DFT results

Cl6Cu4FMn [F-43m] by r2SCAN+U → formation energy from the elements -1.0 eV per atom
Cs2Se2Zn [Ibam] by r2SCAN+rVV10 → formation energy from the elements -1.3 eV per atom
AuCs2Se4Ta [Fddd] by r2SCAN+rVV10 → formation energy from the elements -1.1 eV per atom
Ca2Sn3 [Cmce] by r²SCAN → formation energy from the elements -0.5 eV per atom